{"formula": "SiO₂(101) surface in the α-cristobalite phase with a silanol number of 4.9 OH/nm² (single silanols)", "case": "etch step (*O)3GeF + HF(g) → (*O)2GeF2 + *OH (HF breaking the Ge-O back bond; Ge in place of the reacting Si atom), 1.63 nm² surface cell", "xc": "HSE06-D3(BJ)//r2SCAN+rVV10 with a ωB97M-V cluster correction", "remark": "not checked against measurements", "ΔE_ads prior to reaction (< 0 when bound) [eV]": -0.62, "E(product) − E(separated reactants) [eV]": -0.19}
{"formula": "Si(100) 2×1 with both atoms of every dimer bearing one F", "case": "etch step (*Ge)(*Si)(*SiF)SiF + HF(g) → (*Ge)(*Si)SiF2 + *SiHF (HF breaking the Si-Si dimer bond; Ge in place of one of the site's Si neighbours), 1.18 nm² surface cell", "xc": "RPBE//r2SCAN+rVV10", "remark": "not checked against measurements", "ΔE_ads before reaction (negative if bound) [eV]": 0.00, "E(product) − E(separated reactants) [eV]": -0.91}